First-principles data

Task: estimate the PBE+D2 result for a freestanding sheet of tetragonal iron telluride in No. 129 (number of layers: 1) (remark: doubtful).
Answer: near-Fermi-level density of states (DOS, window half-width ≈ 0.2 eV) 0.772 states/eV per atom and spin polarization ratio near the Fermi energy 32.71 %